Calculated properties

copper antimony diselenide in P3m1, no. 156 was studied in r2SCAN, where its magnetic moment per atom equals 0.0 μ_B/atom. Within PBEsol, Ca<sub>2</sub>Pd in I4/mmm, no. 139 is found to have a magnetic moment per atom of 0.0 μ_B/atom. Within r2SCAN, Zn<sub>6</sub>Ge<sub>3</sub>Se<sub>5</sub>S<sub>7</sub> in P1, no. 1 is found to have a magnetic moment per atom of 0.0 μ_B/atom. Sr3Tl13 in Im-3m was studied in PBEsol, where its magnetic moment per atom equals 0.0 μ_B/atom. GeSiO<sub>4</sub> in I4<sub>1</sub>md, no. 109 was studied in r2SCAN, where its magnetic moment per atom equals 0.0 μ_B/atom. Within r2SCAN, Ti2SnO5 in Pmmn is found to have a magnetic moment per atom of 0.0 μ_B/atom. Within r2SCAN, TiRhGa in F-43m, no. 216 (remark: the magnetic order is undecided) is found to have a magnetic moment per atom of 0.5 μ_B/atom. Within r2SCAN, V2CAs in P63/mmc is found to have a magnetic moment per atom of 0.0 μ_B/atom. Within r2SCAN, YAgS<sub>2</sub> in P2<sub>1</sub>/c, no. 14 is found to have a magnetic moment per atom of 0.0 μ_B/atom. Within r2SCAN+rVV10, CaCN3H3 in P-6 is found to have a magnetic moment per atom of 0.0 μ_B/atom. Within r2SCAN+rVV10, La<sub>2</sub>NiZnI in P-6m2, no. 187 is found to have a magnetic moment per atom of 0.0 μ_B/atom. K<sub>2</sub>Be<sub>2</sub>TeS<sub>4</sub> in Cccm, no. 66 was studied in r2SCAN+rVV10, where its magnetic moment per atom equals 0.0 μ_B/atom. KWB3O8 in P1 was studied in r2SCAN, where its magnetic moment per atom equals 0.0 μ_B/atom. Na<sub>2</sub>LiAuTe<sub>2</sub> in Pmc2<sub>1</sub>, no. 26 was studied in r2SCAN+rVV10, where its magnetic moment per atom equals 0.0 μ_B/atom. BaSbO2I in Cmcm was studied in r2SCAN+rVV10, where its magnetic moment per atom equals 0.0 μ_B/atom. KAlTiO<sub>4</sub> in Pnn2, no. 34 was studied in PBEsol, where its magnetic moment per atom equals 0.0 μ_B/atom. Within r2SCAN+rVV10, strontium tetrafluoroborate in I4/m, no. 87 is found to have a magnetic moment per atom of 0.0 μ_B/atom. Hf<sub>2</sub>H in P3m1, no. 156 was studied in rev-vdW-DF2, where its magnetic moment per atom equals 0.0 μ_B/atom. Within r2SCAN+rVV10, La<sub>2</sub>Pt<sub>2</sub>I in P6<sub>3</sub>/mmc, no. 194 (remark: the magnetic order is undecided) is found to have a magnetic moment per atom of 0.1 μ_B/atom. Mo<sub>4</sub>PdP<sub>5</sub> in P6<sub>3</sub>/mmc, no. 194 was studied in r2SCAN, where its magnetic moment per atom equals 0.0 μ_B/atom. Within r2SCAN, AgHg<sub>2</sub>AsO<sub>4</sub> in Pbam, no. 55 is found to have a magnetic moment per atom of 0.0 μ_B/atom. Within r2SCAN, thallium(I) arsenate in P6<sub>3</sub>, no. 173 is found to have a magnetic moment per atom of 0.0 μ_B/atom. NbOBrF in C2, no. 5 was studied in r2SCAN+rVV10, where its magnetic moment per atom equals 0.0 μ_B/atom. Within r2SCAN, antiperovskite Ti3TlN is found to have a magnetic moment per atom of 0.0 μ_B/atom.